First-principles data

Within DFT (LDA), tetragonal (P42/nmc) Hf0.5Zr0.5O2 with Ga on 12.5% of the cation sites and compensating vacancies on 3.12% of the O sites (clamped to the polar phase's (001) plane at 0% biaxial strain, in its own lowest orientation, one quasi-random Hf14Zr14Ga4O62 cell) (remark: not checked against measurements; the tetragonal cell is distorted, and is tetragonal only on average) is found to have a pseudocubic lattice parameter, shortest axis of 4.975 Å, a middle pseudocubic lattice parameter of 5.005 Å and a long-axis lattice parameter of the pseudocubic cell of 5.192 Å.
Within transition-state theory on r2SCAN+rVV10, the reaction Si2H6(g) → SiH3* + SiH3* (dissociative adsorption; the two halves go to the two atoms of one dimer) at whichever two nearby dimer atoms give the lowest path (bare Ge and bare Ge) on clean Si(001)-(2×1) with the top three layers replaced by Ge (surface cell area 2.36 nm²) (remark: this method missed its lab check on barriers) is found to have a log10 of the rate constant in s⁻¹ from the adsorbed state at 800 °C of 7.6 and a log10 of the rate constant in s⁻¹ from the adsorbed state at 1000 °C of 8.3.
Bi on Si's site at the Lomer edge dislocation in Si (Fd-3m) (Burgers vector 1/2⟨110⟩, line along ⟨110⟩, glide plane (001), core structure: 5/7 ring, one defect per 15.4 Å of line) was studied in DFT-r2SCAN (remark: not checked against measurements; the crystal between the cell's cores is strongly sheared), where its charge transition level ε(+1/0) at the dislocation core, relative to the bulk VBM equals 0.36 eV.
An In atom (bonded to 5 O at 2.06 to 2.28 Å) (the lower in coupling of 2 such) in amorphous In2O3 (a-In2O3) (defect-free quenched configuration #4) was studied in HSE06 on r2SCAN geometries (remark: such values missed their lab check, which had only other elements; a learned potential made the glass), where its ¹¹⁵In C_Q equals -98 MHz.
Within ωB97M-V//ωB97X-D3(BJ), the bimolecular gas-phase exchange Zn(C2H5)2 + AlI3 → Zn(C2H5)I + Al(C2H5)I2 (remark: not checked against measurements) is found to have a ΔHr(T = 298 K) of -54.3 kJ/mol, a molar Gibbs energy change on reaction at 100 °C and a pressure of 1 bar of -58.3 kJ/mol, a molar Gibbs energy change on reaction at 200 °C and a pressure of 1 bar of -59.4 kJ/mol, a molar Gibbs energy change on reaction at 300 °C and a pressure of 1 bar of -60.5 kJ/mol and a molar Gibbs energy change on reaction at 400 °C and a pressure of 1 bar of -61.5 kJ/mol.
Within rev-vdW-DF2//r2SCAN+rVV10, the reaction AlMe3 → AlMe2* + Me* (AlMe3 = trimethylaluminium) at a full inhibitor layer of bis(dimethylamino)dimethylsilane (bound by SiMe2(NMe2)2 → SiC6H17N2* + ½ H2; 1.9 per nm²) on bare (0001) face of ruthenium (1.57 nm² surface unit cell) (remark: not checked against measurements; the inhibitors move aside, over an unknown barrier) is found to have a ΔE, separated reactants → adsorbed products of -0.76 eV.
gaseous Mo(NtBu)(NMe2) (name: (tert-butylimido)(dimethylamido)molybdenum) was studied in r2SCAN-D4//ωB97X-D3(BJ) (remark: not checked against measurements; an electronic state is unsure), where its VIE equals 6.77 eV.
gaseous P(vinyl) (name: vinylphosphorus) was studied in ωB97M-V//ωB97X-D3(BJ), where its C 2p AO contribution to the ionized MO (vertical ionization) equals 44 %, its P 3p AO contribution to the ionized MO (vertical ionization) equals 40 %, its H 1s AO contribution to the ionized MO (vertical ionization) equals 14 % and its rms radius of the hole orbital for vertical ionization equals 1.6 Å.
the aqueous conversion of [Sc(H2O)7]³⁺ (capped octahedral, singlet) to [Sc(H2O)8]³⁺ (square antiprismatic, singlet) (water in the balanced reaction taken as liquid) was studied in r2SCAN-D4/SMD//B3LYP-D4 with no outer waters (remark: not checked against measurements), where its standard-state Gibbs free energy change (25 °C) equals 4.6 kJ/mol.
A Zn atom (bonded to 4 O; 3.39 Å from the defect) at an O vacancy holding one H (charge +1; as H on metal; the missing O was bonded to 1 In, 1 Ga and 2 Zn; nearest metals Ga at 2.0 Å, Zn at 2.2 Å, Zn at 2.4 Å, In at 3.0 Å and Ga at 3.1 Å) in amorphous InGaZnO4 (a-InGaZnO4) was studied in LAK on r2SCAN geometries (remark: such values missed their lab check; a learned potential made the glass; the sign means little, as η is near 1), where its ⁶⁷Zn NMR quadrupolar coupling parameter C_Q equals 28.1 MHz.
A germanium-on-hafnium substitution in monoclinic hafnium zirconium oxide (HfZrO4) (#7) (polar orthorhombic phase, Hf and Zr in alternate (001) planes, charge -1, spin 1/2, about C1 symmetry, nucleus: Zr with 7 O at 2.06 to 2.29 Å, 3.45 Å from the atom with the most spin) was studied in DD-PBE0 on HSE06 geometries (remark: this charge is never the stable one; the sign means little, as η is near 1), where its ⁹¹Zr quadrupole coupling constant CQ equals 18.3 MHz.
Within CCSD(T)//ωB97X-D3(BJ), gaseous Si(NHMe) (name: (methylamido)silicon) (remark: not checked against measurements; a ground state's spin is unsure; the ion is at best metastable) is found to have an adiabatic electron affinity of 0.05 eV and an anion vertical detachment energy of 0.29 eV.